{"formula": "PdPt₅", "sg": "C2/m", "case": "at 5 GPa", "xc": "r²SCAN", "density of states within about 0.2 eV of the Fermi level [states/eV per atom]": 1.675}
{"formula": "N₂TiW", "sg": "P3m1", "case": "+1.6% strain along [1-100], no Poisson relaxation", "xc": "GGA-PBEsol", "density of states within about 0.2 eV of the Fermi level [states/eV per atom]": 0.620, "energy relative to the unstrained cell [meV/atom]": 2.588, "uniaxial stress, positive in tension [GPa]": 4.609}